DFT results

Q: What does r2SCAN+rVV10 and r2SCAN give for KSmS2 (R-3m)?
A: The wavenumber ν̃ of the most intense IR line is 179 cm^-1, the infrared intensity IIR of the strongest IR-active phonon is 1176 km/mol, the infrared intensity sum is 1488 km/mol and the highest LO frequency of the IR-active modes is 298 cm^-1.

Task: estimate the r2SCAN+rVV10 and r2SCAN result for lithium tartrate (#20).
Answer: wavenumber ν̃ of the most intense IR line 3165 cm^-1, infrared intensity IIR of the strongest IR-active phonon 4490 km/mol, infrared intensity sum 10314 km/mol and highest LO frequency of the IR-active modes 3262 cm^-1

Task: estimate the r²SCAN result for AgScHfS4 (Imma).
Answer: wavenumber ν̃ of the most intense IR line 210 cm^-1, infrared intensity IIR of the strongest IR-active phonon 813 km/mol, infrared intensity sum 4052 km/mol and highest LO frequency of the IR-active modes 365 cm^-1

Task: estimate the r²SCAN result for rhodium diarsenide (#14).
Answer: wavenumber ν̃ of the most intense IR line 236 cm^-1, infrared intensity IIR of the strongest IR-active phonon 390 km/mol, infrared intensity sum 1186 km/mol and highest LO frequency of the IR-active modes 298 cm^-1